{"formula": "AlMn2V6", "sg": "C2/m, No. 12", "xc": "DFT (r2SCAN)", "PDOS(EF) of vanadium 3d orbitals per eV per atom of V": 0.94, "PDOS(EF) of manganese 3d orbitals per eV per atom of Mn": 0.57, "PDOS(EF) of aluminum 3p orbitals per eV per atom of Al": 0.25}
{"formula": "Sn5Ru2Sc4", "sg": "P2/m, No. 10", "xc": "DFT (r2SCAN)", "PDOS(EF) of scandium 3d orbitals per eV per atom of Sc": 0.52, "PDOS(EF) of ruthenium 4d orbitals per eV per atom of Ru": 0.53, "PDOS(EF) of tin 5s orbitals per eV per atom of Sn": 0.061, "PDOS(EF) of tin 5p orbitals per eV per atom of Sn": 0.32}
{"formula": "Ni3Co2Fe5", "sg": "C2/m, No. 12", "xc": "DFT (r2SCAN)", "PDOS(EF) of iron 3d orbitals per eV per atom of Fe": 0.61, "PDOS(EF) of cobalt 3d orbitals per eV per atom of Co": 0.24, "PDOS(EF) of nickel 3d orbitals per eV per atom of Ni": 0.43}
{"formula": "CrPd3S4", "sg": "P-43m, No. 215", "xc": "DFT (r2SCAN)", "PDOS(EF) of palladium 4d orbitals per eV per atom of Pd": 0.71, "PDOS(EF) of chromium 3d orbitals per eV per atom of Cr": 0.44, "PDOS(EF) of sulfur 3p orbitals per eV per atom of S": 0.59}
{"formula": "LiTiTe2", "sg": "P-3m1", "xc": "DFT (r2SCAN)", "PDOS(EF) of titanium 3d orbitals per eV per atom of Ti": 0.90, "PDOS(EF) of tellurium 5s orbitals per eV per atom of Te": 0.001, "PDOS(EF) of tellurium 5p orbitals per eV per atom of Te": 0.14}
{"formula": "Al3Ni12Sb", "sg": "P4/mmm, No. 123", "xc": "DFT (r2SCAN)", "PDOS(EF) of nickel 3d orbitals per eV per atom of Ni": 0.60, "PDOS(EF) of aluminum 3p orbitals per eV per atom of Al": 0.13, "PDOS(EF) of antimony 5s orbitals per eV per atom of Sb": 0.017, "PDOS(EF) of antimony 5p orbitals per eV per atom of Sb": 0.14}
{"formula": "GaIr2YB", "sg": "Cmcm, No. 63", "xc": "DFT (r2SCAN)", "PDOS(EF) of yttrium 4d orbitals per eV per atom of Y": 0.47, "PDOS(EF) of iridium 5d orbitals per eV per atom of Ir": 0.39, "PDOS(EF) of gallium 4s orbitals per eV per atom of Ga": 0.038, "PDOS(EF) of gallium 4p orbitals per eV per atom of Ga": 0.27, "PDOS(EF) of boron 2p orbitals per eV per atom of B": 0.20}
{"formula": "In9Zn4Ca11", "sg": "Cmmm, No. 65", "xc": "DFT (r2SCAN)", "PDOS(EF) of calcium 3d orbitals per eV per atom of Ca": 0.39, "PDOS(EF) of zinc 3d orbitals per eV per atom of Zn": 0.006, "PDOS(EF) of indium 5s orbitals per eV per atom of In": 0.032, "PDOS(EF) of indium 5p orbitals per eV per atom of In": 0.42}